Calculated properties

Task: estimate the harmonic transition-state theory on rev-vdW-DF2 result for the reaction H2* → 2 H* on Rh(100) (remark: this method missed its lab check on barriers; it probably has a faster way to split; no saddle was found on the path).
Answer: lg(k_fwd/s⁻¹) at 200 °C 12.6, lg(k_fwd/s⁻¹) at 300 °C 12.7, lg(k_fwd/s⁻¹) at 400 °C 12.8, 300 °C reverse rate constant per site at unit coverages, log10(k/s⁻¹) 7.0 and log10 of the probability of reaction per surface impingement from the gas at 300 °C 0.0